{"formula": "ordered CdSe0.2Te0.8", "sg": "Imm2", "xc": "DFT (PBEsol)", "orientationally averaged effective hole mass (harmonic average) [mₑ]": 0.140, "VRH shear modulus G [GPa]": 14.35, "Young's modulus (Voigt–Reuss–Hill average) [GPa]": 38.75, "Hill-averaged Poisson ratio": 0.350, "longitudinal wave velocity of the polycrystalline aggregate [km s⁻¹]": 3.269}
{"formula": "MoTa2N3", "sg": "Pmc21", "case": "(010)-oriented surface, 8.9 Å film", "xc": "r2SCAN+SOC", "density of states within about 0.2 eV of the Fermi energy [states/eV per atom]": 0.558}
{"formula": "AgAuS2", "sg": "P21/c", "case": "neutral Au vacancy, 32-atom cell, from the pure elements", "xc": "DFT (r2SCAN)", "formation energy E_f [eV]": 2.32}
{"formula": "Bi2Sn6Pd", "sg": "P31m", "xc": "hybrid DFT (HSE06)", "density of states within about 0.4 eV of the Fermi energy [states/eV per atom]": 0.390}
{"formula": "Ni13V2", "sg": "P-1", "case": "(001)-oriented surface, 12.3 Å film", "xc": "HISS", "density of states within about 0.2 eV of the Fermi energy [states/eV per atom]": 0.504}
{"formula": "W3MoGeSi7", "sg": "Imm2", "case": "neutral W-on-Si antisite (site 1 of 5), 36-atom cell", "xc": "hybrid DFT (HSE06)", "density of states within about 0.4 eV of the Fermi energy [states/eV per atom]": 0.228}
{"formula": "AlInPt2Mg4", "sg": "P-6m2", "case": "(11-20)-oriented surface, 6.7 Å film", "xc": "DFT (r2SCAN)", "WF [eV]": 4.09}
{"formula": "WNb2SiGe", "sg": "Pmc21", "xc": "DFT (r2SCAN)", "ρ_calc [g/cm3]": 9.934, "nearest-neighbor distance averaged over all atoms [Å]": 2.545, "a-axis lattice constant [Å]": 3.557, "unit cell dimension b [Å]": 6.656, "c lattice constant [Å]": 6.642, "average distance between Si and its 9 nearest neighbours [Å]": 2.602}
{"formula": "ZnAu", "sg": "P213", "case": "(001)-oriented surface, 10.0 Å film", "xc": "vdW-DF3-opt1", "density of states within about 0.2 eV of the Fermi energy [states/eV per atom]": 0.291}
{"formula": "LiFrPo", "sg": "P4/nmm", "xc": "hybrid DFT (HSE06)", "a-axis lattice constant [Å]": 5.214, "c lattice constant [Å]": 8.623}
{"formula": "half-Heusler RuZrSb", "case": "(110)-oriented surface, 15.5 Å film", "xc": "TM", "remark": "doubtful: it includes the strain energy of another functional's geometry", "specific surface energy [J/m2]": 1.67}
{"formula": "InHf5", "sg": "P-62m", "case": "(10-10)-oriented surface, 4.7 Å film", "xc": "DFT (LDA)", "density of states within about 0.2 eV of the Fermi energy [states/eV per atom]": 1.773}